PBEsol predicts that RbSc2Cl7 (space group Cmmm) has a modulus of rigidity (Hill average) of 20.03 GPa, a Young's modulus (Voigt–Reuss–Hill average) of 51.54 GPa, a polycrystalline Poisson's ratio ν (Hill average) of 0.286, a longitudinal sound velocity vl (polycrystalline) of 4.942 km s⁻¹ and a transverse elastic wave velocity in the polycrystal of 2.703 km s⁻¹. MACE-MPA-0 (machine-learned potential) gives Nb2Fe3Co (space group No. 166) a modulus of rigidity (Hill average) of 50.92 GPa, a Young's modulus (Voigt–Reuss–Hill average) of 138.9 GPa, a c11 of 245.2 GPa, a c12 of 134.6 GPa, a c13 of 128.0 GPa and a c33 of 258.5 GPa. PET-MAD-S 1.6 (machine-learned potential) gives Cd2ZnSeTe2 (space group I-4m2) a modulus of rigidity (Hill average) of 18.43 GPa, a Young's modulus (Voigt–Reuss–Hill average) of 48.48 GPa, a c11 of 71.49 GPa, a c12 of 21.93 GPa, a c13 of 36.42 GPa and a c33 of 60.86 GPa. PBEsol predicts that K2NaSbO4 (space group No. 82) has a modulus of rigidity (Hill average) of 7.64 GPa, a Young's modulus (Voigt–Reuss–Hill average) of 20.96 GPa, a c11 of 73.18 GPa, a c12 of 17.16 GPa and a c13 of 30.09 GPa. PET-OMat-S (machine-learned potential) gives NbWAl (space group No. 74) a modulus of rigidity (Hill average) of 94.44 GPa, a Young's modulus (Voigt–Reuss–Hill average) of 242.5 GPa, a polycrystalline Poisson's ratio ν (Hill average) of 0.284, a longitudinal sound velocity vl (polycrystalline) of 5.585 km s⁻¹, a transverse elastic wave velocity in the polycrystal of 3.068 km s⁻¹ and a Debye temperature from elastic constants of 397.9 K. PET-OMAD-S (machine-learned potential) gives BaRh2GeP (space group No. 107) a modulus of rigidity (Hill average) of 39.24 GPa, a Young's modulus (Voigt–Reuss–Hill average) of 100.7 GPa, a c11 of 154.5 GPa, a c12 of 86.96 GPa, a c13 of 53.17 GPa and a c33 of 73.34 GPa. PBEsol predicts that magnesium selenate (space group No. 82) has a modulus of rigidity (Hill average) of 6.50 GPa, a Young's modulus (Voigt–Reuss–Hill average) of 16.54 GPa, a c11 of 27.00 GPa, a c12 of 0.16 GPa and a c13 of 9.83 GPa. PET-OMat-S (machine-learned potential) gives Zn2SiS4 (space group No. 227) a modulus of rigidity (Hill average) of 33.83 GPa, a Young's modulus (Voigt–Reuss–Hill average) of 89.21 GPa, a c11 of 107.5 GPa, a c12 of 69.23 GPa, a c44 of 49.57 GPa and a max. Γ phonon freq. (computed cell) of 411.6 1/cm. MACE-MPA-0 (machine-learned potential) predicts that BaCa2Al (space group No. 123) has a modulus of rigidity (Hill average) of 12.49 GPa, a Young's modulus (Voigt–Reuss–Hill average) of 30.69 GPa, a c11 of 35.79 GPa, a c12 of 7.00 GPa, a c13 of 13.76 GPa and a c33 of 28.99 GPa. HSE12s gives TiCoAg (space group No. 107) a modulus of rigidity (Hill average) of 75.13 GPa, a Young's modulus (Voigt–Reuss–Hill average) of 191.9 GPa, a c11 of 221.3 GPa, a c12 of 129.9 GPa, a c13 of 106.5 GPa and a c33 of 179.3 GPa. PET-MAD-S 1.6 (machine-learned potential) predicts that Cu2PbS2Se (space group No. 44) has a modulus of rigidity (Hill average) of 15.09 GPa, a Young's modulus (Voigt–Reuss–Hill average) of 41.93 GPa, a polycrystalline Poisson's ratio ν (Hill average) of 0.389, a longitudinal sound velocity vl (polycrystalline) of 3.728 km s⁻¹, a transverse elastic wave velocity in the polycrystal of 1.588 km s⁻¹ and a Debye temperature from elastic constants of 190.5 K. PET-OMat-S (machine-learned potential) predicts that Li3CoNi5Ge3 (space group No. 44) has a modulus of rigidity (Hill average) of 35.95 GPa, a Young's modulus (Voigt–Reuss–Hill average) of 99.00 GPa, a max. Γ phonon freq. (computed cell) of 466.3 1/cm, a ΔH_mix relative to LiCo2Ge (Fm-3m) and LiNi2Ge (Fm-3m) of -2.754 meV atom⁻¹, a polycrystalline Poisson's ratio ν (Hill average) of 0.377 and a longitudinal sound velocity vl (polycrystalline) of 5.012 km s⁻¹.